RPBE run on Ce2MgNi2 (space group P4/mbm), (001) surface finished: RPBE-calculated hydrogen adsorption energy ΔE_H* = -0.45 eV
RPBE run on VFeCoGa (space group F-43m), (1 1 0) slab finished: RPBE-calculated hydrogen adsorption energy ΔE_H* = -0.74 eV, ΔE_CH3* (RPBE) = 0.36 eV, RPBE adsorption energy of H relative to that of CH3 = -1.10 eV
RPBE run on ZrWMo (space group Imma) (remark: −0.94 eV and −0.91 eV on other faces) finished: RPBE-calculated hydrogen adsorption energy ΔE_H* = -0.65 eV
RPBE run on PrNiB4 (space group I4/mmm), (1 1 1) slab finished: RPBE-calculated hydrogen adsorption energy ΔE_H* = -0.66 eV
RPBE run on HfZn3 (space group P63/mmc), (0001) slab, slab: large finished: RPBE-calculated hydrogen adsorption energy ΔE_H* = -0.36 eV, ΔE_OH* (RPBE) = -1.81 eV, RPBE adsorption energy of H relative to that of OH = 1.45 eV
RPBE run on Sr2NiRh3 (space group R-3m), (0001) slab finished: RPBE-calculated hydrogen adsorption energy ΔE_H* = -0.66 eV, ΔE_OH* (RPBE) = -1.24 eV, RPBE adsorption energy of H relative to that of OH = 0.58 eV
RPBE run on Pd5Ga3 (space group Pbam), (201) surface finished: RPBE-calculated hydrogen adsorption energy ΔE_H* = -0.32 eV
RPBE run on Ca3PdCu (space group P21/m), (1 0 1) slab finished: RPBE-calculated hydrogen adsorption energy ΔE_H* = -0.54 eV
RPBE run on Hf2Be17 (space group R-3m), (0001) slab finished: RPBE-calculated hydrogen adsorption energy ΔE_H* = -0.75 eV, RPBE-calculated sulfur adsorption energy ΔE_S* = -3.16 eV, RPBE adsorption energy difference E_ads(H) − E_ads(S) = 2.41 eV
RPBE run on Na5Ru19P12 (space group P-62m), (10-10) slab finished: RPBE-calculated hydrogen adsorption energy ΔE_H* = -0.588 eV
RPBE run on Zr5C3N2 (space group R-3m), (10-110) slab, slab: large finished: RPBE-calculated hydrogen adsorption energy ΔE_H* = -0.21 eV
RPBE run on LiCu2S2 (space group P-3m1), (0001) surface finished: RPBE-calculated hydrogen adsorption energy ΔE_H* = 0.05 eV, RPBE-calculated chlorine adsorption energy ΔE_Cl* = 0.74 eV, RPBE adsorption energy difference E_ads(H) − E_ads(Cl) = -0.69 eV
RPBE run on Tb2RuGe2 (space group C2/m), (0 1 0) slab finished: RPBE-calculated hydrogen adsorption energy ΔE_H* = -0.96 eV
RPBE run on Pt6As (space group P4/mmm), (0 0 1) slab, slab: large finished: RPBE-calculated hydrogen adsorption energy ΔE_H* = -0.42 eV, RPBE-calculated oxygen adsorption energy ΔE_O* = 1.72 eV, RPBE adsorption energy difference E_ads(H) − E_ads(O) = -2.13 eV
RPBE run on ZrTaN (space group P4/nmm), (0 0 1) slab finished: RPBE-calculated hydrogen adsorption energy ΔE_H* = 0.267 eV
RPBE run on LaNi2As2 (space group P4/nmm), (112) surface finished: RPBE-calculated hydrogen adsorption energy ΔE_H* = -0.21 eV, RPBE-calculated chlorine adsorption energy ΔE_Cl* = -1.47 eV, RPBE adsorption energy difference E_ads(H) − E_ads(Cl) = 1.26 eV